## Cr3Si-type PtMo3(111) surface, terminated by 3 Mo over Pt
r2SCAN meta-GGA results
work function Φ: 4.27 eV

## RhSbO4(100) surface in I41md, terminated by O over RhSbO2
r2SCAN meta-GGA results
work function Φ: 6.27 eV